{"formula": "orthorhombic YCuAg₂ intermetallic", "sg": "Cmcm", "xc": "DFT (r2SCAN)", "field gradient Vzz (Ag) [×10²¹ V/m²]": -5.45, "field gradient's asymmetry (Ag)": 0.63}
{"formula": "tetragonal SrIrSn₅ intermetallic", "sg": "P4/mmm", "xc": "DFT (r2SCAN)", "field gradient Vzz (Sr) [×10²¹ V/m²]": 2.95, "field gradient's asymmetry (Sr)": 0.00, "quadrupole coupling size (Sr) [MHz]": 21.8, "highest NQR line (Sr) [MHz]": 3.63}
{"formula": "tetragonal vanadium iron silicide VFe₅Si₄", "sg": "P4/mmm", "xc": "DFT (r2SCAN)", "field gradient Vzz (V) [×10²¹ V/m²]": 3.17, "field gradient's asymmetry (V)": 0.04, "quadrupole coupling size (V) [MHz]": 3.98, "highest NQR line (V) [MHz]": 0.853}
{"formula": "monoclinic bismuth indium sulfide BiIn₃S₄", "sg": "Cc", "xc": "r2SCAN+rVV10", "field gradient Vzz (Bi) [×10²¹ V/m²]": 89.7, "field gradient's asymmetry (Bi)": 0.74, "quadrupole coupling size (Bi) [MHz]": 915, "highest NQR line (Bi) [MHz]": 145}
{"formula": "Rb3Y2InS6", "sg": "C2/m", "xc": "r2SCAN+rVV10", "field gradient Vzz (Y) [×10²¹ V/m²]": 2.53, "field gradient's asymmetry (Y)": 0.01, "field gradient Vzz (In) [×10²¹ V/m²]": 0.65, "field gradient's asymmetry (In)": 0.33, "quadrupole coupling size (In) [MHz]": 12.2, "highest NQR line (In) [MHz]": 2.02}
{"formula": "rhombohedral thallium molybdenum oxide Tl₆MoO₁₂", "sg": "R-3", "xc": "DFT (r2SCAN)", "field gradient Vzz (Tl) [×10²¹ V/m²]": -31.7, "field gradient's asymmetry (Tl)": 0.63, "field gradient Vzz (Mo) [×10²¹ V/m²]": 2.11, "field gradient's asymmetry (Mo)": 0.00, "quadrupole coupling size (Mo) [MHz]": 1.12, "highest NQR line (Mo) [MHz]": 0.336}
{"formula": "orthorhombic Ti₅Co₆Ga intermetallic", "sg": "Immm", "xc": "DFT (r2SCAN)", "field gradient Vzz (Ga) [×10²¹ V/m²]": -1.36, "field gradient's asymmetry (Ga)": 0.45, "quadrupole coupling size (Ga) [MHz]": 5.60, "highest NQR line (Ga) [MHz]": 2.89}
{"formula": "monoclinic barium silver oxide Ba₆AgO₂", "sg": "C2/c", "xc": "r2SCAN+rVV10", "field gradient Vzz (O) [×10²¹ V/m²]": -0.62, "field gradient's asymmetry (O)": 0.83, "quadrupole coupling size (O) [MHz]": 0.382, "highest NQR line (O) [MHz]": 0.104}
{"formula": "monoclinic Ba₉PdPt₃ intermetallic", "sg": "P2₁/m", "xc": "DFT (r2SCAN)", "field gradient Vzz (Pd) [×10²¹ V/m²]": -4.95, "field gradient's asymmetry (Pd)": 0.59, "quadrupole coupling size (Pd) [MHz]": 79.0, "highest NQR line (Pd) [MHz]": 22.4}
{"formula": "tetragonal actinium zinc protactinium nitride AcZnPa₂N₅", "sg": "I4/mcm", "xc": "DFT (r2SCAN)", "field gradient Vzz (Pa) [×10²¹ V/m²]": -19.3, "field gradient's asymmetry (Pa)": 0.88}
{"formula": "trigonal manganese tantalum oxide Mn₄Ta₂O₉", "sg": "P-3c1", "xc": "r2SCAN+U", "field gradient Vzz (Ta) [×10²¹ V/m²]": 14.0, "field gradient's asymmetry (Ta)": 0.00, "quadrupole coupling size (Ta) [MHz]": 1076, "highest NQR line (Ta) [MHz]": 231}
{"formula": "cubic PtCd₄ intermetallic", "sg": "Im-3m", "xc": "DFT (r2SCAN)", "field gradient Vzz (Pt) [×10²¹ V/m²]": 0.00, "field gradient Vzz (Cd) [×10²¹ V/m²]": -26.9, "field gradient's asymmetry (Cd)": 0.00}
{"formula": "trigonal MgPd₂ZnAl₂ intermetallic", "sg": "P-3m1", "xc": "DFT (r2SCAN)", "field gradient Vzz (Al) [×10²¹ V/m²]": -0.07, "field gradient's asymmetry (Al)": 0.00, "quadrupole coupling size (Al) [MHz]": 0.233, "highest NQR line (Al) [MHz]": 0.070}
{"formula": "monoclinic NH₄Sn(SO₄)F", "sg": "P2₁/c", "xc": "r2SCAN+rVV10", "field gradient Vzz (N) [×10²¹ V/m²]": 0.27, "field gradient's asymmetry (N)": 0.71, "quadrupole coupling size (N) [MHz]": 0.132, "highest NQR line (N) [MHz]": 0.123, "field gradient Vzz (Sn) [×10²¹ V/m²]": -25.3, "field gradient's asymmetry (Sn)": 0.11}
{"formula": "cubic strontium iron rhenium oxide Sr₄Fe₃ReO₁₂", "sg": "Im-3m", "xc": "r2SCAN+U", "field gradient Vzz (Sr) [×10²¹ V/m²]": 5.48, "field gradient's asymmetry (Sr)": 0.00, "quadrupole coupling size (Sr) [MHz]": 40.4, "highest NQR line (Sr) [MHz]": 6.74, "field gradient Vzz (Fe) [×10²¹ V/m²]": 10.0, "field gradient's asymmetry (Fe)": 0.00}
{"formula": "monoclinic cesium indium iodide CsIn₂I₃", "sg": "C2/c", "xc": "r2SCAN+rVV10", "field gradient Vzz (Cs) [×10²¹ V/m²]": 4.29, "field gradient's asymmetry (Cs)": 0.84, "quadrupole coupling size (Cs) [MHz]": 0.356, "highest NQR line (Cs) [MHz]": 0.070, "field gradient Vzz (In) [×10²¹ V/m²]": 1.55, "field gradient's asymmetry (In)": 0.15}
{"formula": "tetragonal LaCuAsO", "sg": "P4/nmm", "xc": "DFT (r2SCAN)", "field gradient Vzz (La) [×10²¹ V/m²]": 7.69, "field gradient's asymmetry (La)": 0.00, "quadrupole coupling size (La) [MHz]": 38.3, "highest NQR line (La) [MHz]": 8.20, "field gradient Vzz (Cu) [×10²¹ V/m²]": 0.60, "field gradient's asymmetry (Cu)": 0.00}
{"formula": "monoclinic CsAuSe₂S", "sg": "C2/c", "xc": "r2SCAN+rVV10", "field gradient Vzz (S) [×10²¹ V/m²]": -25.8, "field gradient's asymmetry (S)": 0.44, "quadrupole coupling size (S) [MHz]": 43.3, "highest NQR line (S) [MHz]": 22.4}
{"formula": "trigonal potassium lead indium chloride KPbInCl₆", "sg": "P-31c", "xc": "r2SCAN+rVV10", "field gradient Vzz (In) [×10²¹ V/m²]": 0.119, "field gradient's asymmetry (In)": 0.00, "quadrupole coupling size (In) [MHz]": 2.22, "highest NQR line (In) [MHz]": 0.370, "field gradient Vzz (Cl) [×10²¹ V/m²]": 9.81, "field gradient's asymmetry (Cl)": 0.79}
{"formula": "CrRu3Si2", "sg": "P4/mmm", "xc": "DFT (r2SCAN)", "field gradient Vzz (Cr) [×10²¹ V/m²]": 2.45, "field gradient's asymmetry (Cr)": 0.00, "quadrupole coupling size (Cr) [MHz]": 8.88, "highest NQR line (Cr) [MHz]": 4.44, "field gradient Vzz (Si) [×10²¹ V/m²]": -0.69, "field gradient's asymmetry (Si)": 0.00}
{"formula": "orthorhombic strontium rhodium antimonide Sr₂Rh₄Sb₃", "sg": "Cmce", "xc": "DFT (r2SCAN)", "field gradient Vzz (Sr) [×10²¹ V/m²]": 3.34, "field gradient's asymmetry (Sr)": 0.17, "quadrupole coupling size (Sr) [MHz]": 24.6, "highest NQR line (Sr) [MHz]": 4.10}
{"formula": "cubic PdSbF₆", "sg": "Fm-3m", "xc": "DFT (r2SCAN)", "field gradient Vzz (Pd) [×10²¹ V/m²]": 0.00, "field gradient Vzz (Sb) [×10²¹ V/m²]": 0.00, "field gradient Vzz (F) [×10²¹ V/m²]": 18.4, "field gradient's asymmetry (F)": 0.00}
{"formula": "monoclinic Na₂Hg(SO₄)₂", "sg": "C2/c", "xc": "DFT (r2SCAN)", "field gradient Vzz (Na) [×10²¹ V/m²]": 0.62, "field gradient's asymmetry (Na)": 0.87, "quadrupole coupling size (Na) [MHz]": 1.55, "highest NQR line (Na) [MHz]": 0.868, "field gradient Vzz (S) [×10²¹ V/m²]": 1.14, "field gradient's asymmetry (S)": 0.98}
{"formula": "triclinic C₁₃H₁₁NSSe", "sg": "P-1", "xc": "r2SCAN+rVV10", "field gradient Vzz (N) [×10²¹ V/m²]": -9.34, "field gradient's asymmetry (N)": 0.30, "quadrupole coupling size (N) [MHz]": 4.61, "highest NQR line (N) [MHz]": 3.81, "field gradient Vzz (Se) [×10²¹ V/m²]": -65.1, "field gradient's asymmetry (Se)": 0.45}
{"formula": "triclinic indium tantalum fluoride In₂TaF₈", "sg": "P-1", "xc": "r2SCAN+rVV10", "field gradient Vzz (In) [×10²¹ V/m²]": -17.0, "field gradient's asymmetry (In)": 0.54, "quadrupole coupling size (In) [MHz]": 317, "highest NQR line (In) [MHz]": 51.6, "field gradient Vzz (Ta) [×10²¹ V/m²]": 14.5, "field gradient's asymmetry (Ta)": 0.78}
{"formula": "LaTiPt2Zn", "sg": "I-4m2", "xc": "DFT (r2SCAN)", "field gradient Vzz (La) [×10²¹ V/m²]": 8.52, "field gradient's asymmetry (La)": 0.00, "quadrupole coupling size (La) [MHz]": 42.4, "highest NQR line (La) [MHz]": 9.09, "field gradient Vzz (Ti) [×10²¹ V/m²]": 0.92, "field gradient's asymmetry (Ti)": 0.00}
{"formula": "orthorhombic lanthanum gold sulfide LaAuS₂", "sg": "Pbcm", "xc": "DFT (r2SCAN)", "field gradient Vzz (La) [×10²¹ V/m²]": -5.81, "field gradient's asymmetry (La)": 0.64, "quadrupole coupling size (La) [MHz]": 29.0, "highest NQR line (La) [MHz]": 5.94}
{"formula": "rhombohedral MgCu₅ intermetallic", "sg": "R32", "xc": "DFT (r2SCAN)", "field gradient Vzz (Mg) [×10²¹ V/m²]": 0.22, "field gradient's asymmetry (Mg)": 0.00, "quadrupole coupling size (Mg) [MHz]": 1.07, "highest NQR line (Mg) [MHz]": 0.321}
{"formula": "rhombohedral SrPu(BO₃)₂", "sg": "R-3", "xc": "r2SCAN+U", "field gradient Vzz (Sr) [×10²¹ V/m²]": -4.34, "field gradient's asymmetry (Sr)": 0.00, "quadrupole coupling size (Sr) [MHz]": 32.0, "highest NQR line (Sr) [MHz]": 5.34, "field gradient Vzz (B) [×10²¹ V/m²]": 2.64, "field gradient's asymmetry (B)": 0.00}
{"formula": "tetragonal palladium germanide Pd₈Ge", "sg": "I4/mmm", "xc": "DFT (r2SCAN)", "field gradient Vzz (Ge) [×10²¹ V/m²]": 0.74, "field gradient's asymmetry (Ge)": 0.00, "quadrupole coupling size (Ge) [MHz]": 3.52, "highest NQR line (Ge) [MHz]": 0.587}
{"formula": "monoclinic strontium palladium germanide Sr₂Pd₂Ge", "sg": "C2/c", "xc": "DFT (r2SCAN)", "field gradient Vzz (Sr) [×10²¹ V/m²]": 6.83, "field gradient's asymmetry (Sr)": 0.90, "quadrupole coupling size (Sr) [MHz]": 50.4, "highest NQR line (Sr) [MHz]": 7.82, "field gradient Vzz (Pd) [×10²¹ V/m²]": 14.1, "field gradient's asymmetry (Pd)": 0.37}
{"formula": "Fr2NiO2", "sg": "I4/mmm", "xc": "r2SCAN+U+rVV10", "field gradient Vzz (O) [×10²¹ V/m²]": -0.37, "field gradient's asymmetry (O)": 0.01, "quadrupole coupling size (O) [MHz]": 0.232, "highest NQR line (O) [MHz]": 0.070}